Simulation summary

* SnSi2Ge3 (I-4m2): r2SCAN-L harmonic average of the effective mass of holes over crystal directions 0.093 m_e
* Ag2ZnZrTe4 (I-4): r²SCAN harmonic average of the effective mass of holes over crystal directions 0.526 m_e
* Cd4ZnSeTe4 (I-4m2): r2SCAN+SOC harmonic average of the effective mass of holes over crystal directions 0.174 m_e
* calcium gallate (Cmcm): r2SCAN+D3(BJ)-ATM harmonic average of the effective mass of holes over crystal directions 1.226 m_e
* Cs2SrZnBi2 (P-4m2): r²SCAN harmonic average of the effective mass of holes over crystal directions 0.612 m_e
* Li2InScSe3S (P1): r²SCAN harmonic average of the effective mass of holes over crystal directions 1.153 m_e
* BaAlGaO4 (Cc): AM05 harmonic average of the effective mass of holes over crystal directions 1.685 m_e
* Ba3Sr3AsP2Br3 (Cm): PBEsol+D3(BJ) (remark: doubtful) harmonic average of the effective mass of holes over crystal directions 0.717 m_e
* Cs2TaOBrCl4 (I4mm): PBEsol harmonic average of the effective mass of holes over crystal directions 1.220 m_e, maximum zone-centre phonon frequency ω_max of the modelled cell 908.0 cm-1, mixing energy relative to Cs2TaOCl5 and Cs2TaOBr5 in the I4mm structure -1.836 meV/atom
* NaAgLi2ZrO4 (Cm): SG4 (remark: doubtful) harmonic average of the effective mass of holes over crystal directions 2.743 m_e
* Sn3S5Se (R3): vdW-DF2 harmonic average of the effective mass of holes over crystal directions 0.823 m_e
* CaTlSeCl (R3m): LDA (VWN) harmonic average of the effective mass of holes over crystal directions 0.646 m_e